First-principles data

[optB88-vdW//rev-vdW-DF2] CH3CH2CH3 on Ru(10-11) (remark: the same calculation in rev-vdW-DF2 missed its lab check): adsorption energy ΔE_ads (exothermic negative) = -0.53 eV, ΔEf [CH4(g)/H2(g) reference] = 0.81 eV
[binary-encounter-Bethe (BEB) theory on Hartree-Fock orbitals with an ωB97M-V threshold] gaseous CrI3, name: chromium triiodide (remark: not checked against measurements; its ionization threshold is unsure; Hartree-Fock's electronic state may differ from DFT's): total electron ionization (EI) cross-section maximum = 18.0 Å², electron energy at the ionization cross section maximum = 56 eV
[HSE06 hybrid DFT] 3C-SiC (F-43m, cubic), Y_C, atoms exchanged with reservoirs of the pure elements (remark: a hybrid suits this metal reservoir poorly; not checked against measurements): defect formation enthalpy with the Fermi energy at midgap = 9.05 eV, stable charge state q at midgap EF = 2 e, defect formation energy ΔHD,q (q = +4, EF = EV) = 5.47 eV, defect formation energy ΔHD,q (q = +3, EF = EV) = 5.73 eV, defect formation energy ΔHD,q (q = +2, EF = EV) = 6.83 eV, defect formation energy ΔHD,q (q = +1, EF = EV) = 8.47 eV
[HISS] O vacancy decorated with 2 H atoms near the amorphous HfO2/amorphous InGaZn4O7 interface, 0.2 Å deep in a-HfO2, measured from interface 1 (remark: one site in one model; includes a wider rearrangement of the stack; not checked against measurements): E_bind(2 H) referenced to free atoms, positive for binding, q = +1 for both initial and final states = 3.09 eV
[GGA-PBEsol] Cu (Fm-3m), (9 9 -1) surface, unreconstructed, vicinal to (110) (remark: not checked against measurements): electron work function = 4.52 eV
[r2SCAN meta-GGA] H at an interstitial site in amorphous In-Ga oxide (In:Ga = 1:2 at. ratio), charge +1, hydroxyl configuration, O coordinated to Ga at 1.86 Å and In at 2.28 Å, second-nearest O to H at 2.23 Å (remark: a learned potential made the glass; this method's wavenumbers just missed their lab check): harmonic O-H stretching frequency = 3602 1/cm, d(O–H) = 0.973 Å, Bader charge on H = 0.61 e
[r²SCAN-D4/SMD//B3LYP-D4] aqueous cleavage of the Si-H bond of SiH(SiH3)2-H (a cluster model of silicon) by F⁻ with NH4⁺, reactants plus 3 explicit H2O, preformed etchant complex conc. 1 M, associative mechanism (remark: this method missed its lab check): ΔGRC relative to isolated reactants (T = 25 °C) = 27.3 kJ mol⁻¹, first transition-state free energy referenced to the reactants at infinite separation (silicon–fluorine bond formation, 25 °C) = 70.3 kJ mol⁻¹, free energy ΔG of the reaction intermediate referenced to infinitely separated reactants (adduct, 25 °C) = 63.0 kJ mol⁻¹, G(TS2) − G(separated reactants) for the Si–H bond-breaking and H-transfer step at 25 °C = 88.1 kJ mol⁻¹, ΔGPC relative to isolated reactants (T = 25 °C) = -1.9 kJ mol⁻¹
[scalar-relativistic LDA] pair of neutral Cd and Xe atoms in vacuum, lowest-energy spin-unrestricted solution found (remark: unlike r2SCAN's): net unpaired electron count at an internuclear distance of 0.6 Å = 4
[HSE06 at r²SCAN's lattice] bixbyite In2O3 (Ia-3, cubic), H_i, defect charge +1, C1 point symmetry: length of the defect's H-O bond = 0.983 Å, H···O distance from the defect H atom to the nearest acceptor it points toward = 1.772 Å
[PBEsol + a Boltzmann size-effect model] Ta3AlC2 MAX phase, Fuchs–Sondheimer p = 0, no grain-boundary scattering, averaged over orientations (remark: not checked against measurements; its bulk resistivity comes from a calculation that missed its lab check): ρ_film (5 nm, 295 K) = 84.9 micro-ohm cm, ρ_film (10 nm, 295 K) = 57.6 micro-ohm cm, ρ_film (20 nm, 295 K) = 42.1 micro-ohm cm, ρ_film (50 nm, 295 K) = 31.7 micro-ohm cm
[r²SCAN+rVV10] Mo(110)-(2×1) with 0.5 ML of O in threefold hollow sites, I atom (bonded to Si, and to Mo of the surface) of intact adsorbed SiH2I2, coverage = 0.89/nm2 (remark: at best metastable, as a reacted form is lower): iodine–silicon bond length = 2.48 Å, bond length between adsorbate I and surface Mo = 3.11 Å, height z (z = 0 at the top heavy atom of the adsorbate-free surface) = 1.9 Å
[ωB97M-V/SMD//B3LYP-D4 with 12 explicit outer waters plus a DLPNO-CCSD(T) correction found without them] the aqueous equilibrium [CrO2(OH)2] ⇌ [CrO3(OH)]⁻ + H⁺ (remark: the same calculation in ωB97M-V/SMD missed its lab check; the method's mean absolute error on like measurements is 1.9 log units; a large T1 diagnostic; a species often fell apart among outer waters): pKa value at 25 °C = -3.1
[r²SCAN-D4//ωB97X-D3(BJ)] gas-phase dissociative ionization e⁻ + ZnMe(CH2SiMe3) → ZnMe + CH2SiMe3⁺ (rearranged) + 2 e⁻ (remark: not checked against measurements): thermochemical threshold at 0 K = 9.55 eV
[r²SCAN+rVV10] Y-doped polar orthorhombic ZrO2 (Pca2₁) with Y on 6.25% of cation sites and charge-compensating vacancies on 1.56% of O sites, on a (001) polar-phase template at -1% epitaxial strain, in its own energetically favored orientation, one Zr30Y2O63 quasirandom configuration (remark: not checked against measurements): shortest pseudocubic lattice parameter = 5.026 Å, second-longest pseudocubic lattice parameter = 5.146 Å, largest pseudocubic lattice parameter = 5.228 Å
[LAK on r²SCAN geometries] β-Ga2O3 (C2/m) with I on 2.78% of the O sites (1.6×10²¹ cm⁻³), periodic array of neutral dopants, site beside 3 Ga (1 of them tetrahedral), at the undoped r2SCAN lattice, no spin-orbit coupling (remark: the same calculation in HSE06 missed its lab check; forms that distort the whole host were lower): Moss–Burstein shift from rigid-band filling of the pure host to the same electron concentration = 1.350 eV, optical effective mass of the undoped host in the rigid-band approximation at the same electron concentration = 0.483 m₀, unscreened Drude plasma frequency of the pure host with equivalent rigid-band electron doping = 2.13 eV
[transition-state theory with Eckart tunneling on PBE0-D3(BJ)//ωB97X-D3(BJ)] the gas-phase ligand exchange RhCl(CO)2 + BH3 → RhH(CO)2 + BH2Cl (remark: not checked against measurements; in ωB97M-V at 300 °C it's limited by collisions, so only an upper bound; overstated, as the saddle lies below the reactants; the pair may be trapped as a complex): log₁₀ of the second-order rate constant (cm³ molecule⁻¹ s⁻¹) in the infinite-pressure limit at 100 °C = -9.2, log₁₀ of the second-order rate constant (cm³ molecule⁻¹ s⁻¹) in the infinite-pressure limit at 200 °C = -9.2, log₁₀ of the second-order rate constant (cm³ molecule⁻¹ s⁻¹) in the infinite-pressure limit at 300 °C = -9.1, log₁₀ of the second-order rate constant (cm³ molecule⁻¹ s⁻¹) in the infinite-pressure limit at 400 °C = -9.1
[r²SCAN+rVV10] Hf(NEtMe)4 adsorbed on α-cristobalite SiO2(101) with 2.4 OSiMe3 and 2.4 OH per nm², adsorbed as the whole molecule, 0.61 per square nanometre (remark: one of several forms of this termination): smallest interatomic distance between non-bonded adsorbate Hf and surface H atoms = 3.25 Å, largest change in hafnium-nitrogen bond length on adsorption = 0.011 Å
[r2SCAN meta-GGA] Sc-doped polar orthorhombic HfO2 (Pca2₁) with Sc on 6.25% of cation sites and charge-compensating vacancies on 1.56% of O sites, coherently strained (001) film, +1% biaxial, disorder represented by one Hf30Sc2O63 quasirandom cell, single ferroelectric domain, 1-axis long, 3-axis parallel to the fluorite-referenced polarization (remark: not checked against measurements): elastic stiffness coefficient c44 (Voigt notation) = 87 GPa, elastic stiffness coefficient c55 (Voigt notation) = 77 GPa, elastic stiffness coefficient c66 (Voigt notation) = 114 GPa
[LAK on r²SCAN geometries] a-InGaZnO (In:Ga:Zn = 4:1:1), In atom (with a share of the trapped electrons; neighbours O at 2.07, 2.10 and 2.19 Å; nearest metal In at 2.98 Å; 1.69 Å from the defect) at an O vacancy (charge 0; the missing O was bonded to 4 In; nearest metals In at 1.7 Å, In at 1.9 Å, In at 2.4 Å, In at 2.7 Å and In at 3.5 Å) (remark: such values missed their lab check, which had only other elements; a learned potential made the glass; the sign means little, as η is near 1): ¹¹⁵In C_Q = -217 MHz, electric field gradient asymmetry parameter = 0.93
[LAK ΔSCF on r²SCAN geometries] amorphous InGaZnO4 of low density (4.75 g/cm³), In atom (with a share of the trapped electrons; neighbours O at 2.12, 2.14, 2.16 and 2.33 Å; nearest metal In at 2.90 Å; 3.68 Å from the defect) at an O vacancy holding one H (charge -1; as H on metal; the missing O was bonded to 3 In; nearest metals In at 2.0 Å, In at 2.2 Å, In at 2.3 Å, Ga at 3.2 Å and Zn at 3.6 Å) (remark: not checked against measurements; a learned potential made the glass; it may ionize in a larger cell; metals trap two of the electrons, and in HSE06 such forms are almost never as stable as charge +1; without the cell's charged background, about 0.2 eV higher per unit of positive charge): In 3d core-level binding energy shift relative to the In average in the defect-free film = -0.76 eV
[B3LYP-D4/C-PCM] second transition state in the aqueous cleavage of the Si-Si bond of Si(SiH3)2(OH)-SiH3 (a cluster model of silicon) by HF, 4 further explicit waters, etchant at 1 mol/L, associative path; at this point: Si-Si breaks: Si–Si distance to the leaving group = 3.478 Å, absolute value of the imaginary frequency = 122 1/cm
[ωB97M-V/C-PCM//B3LYP-D4] aqueous cleavage of the Si-O bond of Si(CH3)3-OSi(CH3)2(OSi(CH3)3) by acid hydrolysis with H3O⁺, 3 additional explicit water molecules, 1 M etchant, direct pathway without adduct formation (remark: this method missed its lab check; probably too high, as the hydronium must stay beside the bond): ΔGRC relative to isolated reactants (T = 25 °C) = 32.7 kJ mol⁻¹, Gibbs energy of the transition state relative to the separated reactants (Si-O forms and Si-O breaks, 25 °C) = 86.1 kJ/mol, ΔGPC relative to isolated reactants (T = 25 °C) = 41.2 kJ mol⁻¹
[r²SCAN+rVV10] AlN (amorphous), reaction Al-N + HCl → Al-Cl + H-N of one molecule with one Al-N bond, at one representative 1.89 Å Al–N bond, attacked Al coordinated by 4 N, leaving N by 4 Al at 100°, 121° and 122° to that bond (remark: a learned potential made the glass; other bonds change too; the molecule falls apart with no barrier; the attacked bond doesn't fully break): ZPE correction to ΔE_rxn (relative to the separated gas molecule and glass) = 0.20 eV
[HSE06 on r²SCAN+rVV10 geometries] a free-standing (101) film of 3 cation layers cut from tetragonal (P42/nmc) HfO2, indexed on a 3.6 × 3.6 × 5.2 Å cell, in-plane lattice relaxed, with areas as cut, bare (remark: not checked against measurements): energy of the parent bulk crystal relative to the bulk monoclinic (P21/c) phase = 154.7 meV per cation
[HSE06 on r²SCAN geometries] OH/H-terminated Si(100)-(2×1) (one of each per dimer, all OH on the same side of the row) after replacement of 3.4 OH per nm² by Cl, recoil ejection of SiCl from the surface, whole SiCl group kicked along the outward surface normal, 3 Si–Si bonds to the surface, group's Si atom 1.95 Å below the topmost atom, 1.18 nm² cell, 0 K (remark: the same calculation in r2SCAN missed its lab check on differences between elements' cohesive energies): frozen-fragment dissociation energy for loss of neutral SiCl = 6.34 eV
[PBEsol on r²SCAN geometries] hexagonal titanium aluminum carbide (Ti2AlC) (P63/mmc, hexagonal), Co_C (remark: not checked against measurements): Co impurity formation energy, referenced to bulk Co and diamond = 5.18 eV
[RPBE//rev-vdW-DF2] HI* + O* → OH* + I* step on the Si-terminated (111) facet of NiSi2 (remark: the path may rise further; only an estimate, as no saddle converged): activation barrier from reactants adsorbed at infinite separation = 0.18 eV
[ωB97M-V/SMD//B3LYP-D4] the third intermediate in the aqueous cleavage of the Hf-N bond of Hf(NH2)3-NHHf(NH2)3 (a cluster model of a nitrogen-rich nitride of Hf) by H3PO4, 3 further explicit waters, etchant at 1 mol/L, a path on which the metal first binds the new group; at this point: with the bond whole and a new group other than water on the metal: Hf–N(leaving group) Wiberg bond index = 0.46, intrinsic atomic orbital partial charge on the central hafnium atom = 1.63 e, IAO charge on the leaving N = -0.96 e
[r²SCAN+rVV10] polar orthorhombic HfO2 (space group Pca2_1) with 6.25% of the cations replaced by V and 3.12% of the anions replaced by N, fully relaxed, single Hf30V2O62N2 SQS (remark: not checked against measurements): a = 5.242 Å, b-axis lattice constant = 4.999 Å, c-axis lattice parameter = 5.035 Å
[rev-vdW-DF2//r²SCAN+rVV10] H-terminated Ge0.875Sn0.125(001)-(2×1) apart from the reaction site, pseudomorphically strained to Ge (−1.9%), reaction Cl* + H* → HCl(g) (recombinative desorption) at neighbouring atoms of two dimers in one row (Ge-Cl and Ge-H), slab model with a 2.56 nm² lateral cell (remark: not checked against measurements; one random arrangement of the alloy): overall reaction energy, products separated = 1.72 eV, energy of reaction to the adsorbed products (desorption not included) = 1.63 eV, product desorption energy = 0.09 eV
[RPBE on rescaled r²SCAN geometries] Ni2Al3 (P-3m1), interstitial O, under 1 bar of O2, if no compound forms (remark: not checked against measurements; beyond the dilute limit, so only a formal value): log₁₀ ceq (dissolved O atoms per host atom, T = 100 °C) = 23.5, log₁₀ ceq (dissolved O atoms per host atom, T = 400 °C) = 11.2, log₁₀ ceq (dissolved O atoms per host atom, T = 800 °C) = 5.6
[rev-vdW-DF2] 3-atom Co nanocluster on a single-layer 1T-SnS2 nanosheet, putative global minimum, including any reaction with the surface (remark: the same calculation in r2SCAN+rVV10 missed its lab check; an atom lies within the surface; it reacts with the surface, and a lower structure may well be missing; its magnetic state differs between methods): average adatom–adatom binding energy per atom of the cluster, isolated-adatom reference (positive = attractive) = 0.39 eV, energy per metal atom referenced to the bulk phase of the metal = 0.27 eV, per-atom atomization energy of the supported cluster, to free atoms and the bare surface = 4.90 eV